According to PBEsol, SrAl6 in No. 123 has a volume of 21.6 Å³/atom.

According to HSE06, Fr5BrClI3 in No. 8 has a volume of 57.1 Å³/atom.

According to r2SCAN+D3(BJ)-ATM, MgY2 in No. 63 has a volume of 29.0 Å³/atom.

According to PET-OMAD-S (machine-learned potential), ZnCdHg2Te4 in Cm has a volume of 32.8 Å³/atom.